Simulation summary

| compound | case | method | remark | result |
|---|---|---|---|---|
| amorphous SiO<sub>2</sub> with 4.1 OH/nm² | band of the C-H stretch of CH2 bonded to C and N (the lower in wavenumber of 2 such; one mode per cell) at the reacting site before the step O-H* + O-Hf(NEtMe)3* → (O)2Hf(NEtMe)2* + HNEtMe (earlier: Hf(NEtMe)4 binds at O-H and loses NEtMe as HNEtMe), cell area 1.5 nm² | r2SCAN+rVV10 | such values missed their lab check in r2SCAN+rVV10; one small patch, and a learned potential made the glass | harmonic frequency ω 2937 cm-1; anharmonic wavenumber estimated from a Morse potential 2799 cm-1; harmonic vibrational frequency upon H-to-D isotopic substitution 2141 cm-1 |
| otherwise H-terminated Si(110) | band of the bend of SiH bonded to Si (mixed with the bend of SiH bonded to three Si; one mode per cell) at the reacting site after the step SiH2Cl* → SiH* + HCl(g) (at two bonded surface atoms (Si-SiH2Cl and Si-H)), cell area 1.3 nm² | r2SCAN+rVV10 | the product may have lower forms | harmonic frequency ω 627 cm-1; harmonic vibrational frequency upon H-to-D isotopic substitution 465 cm-1 |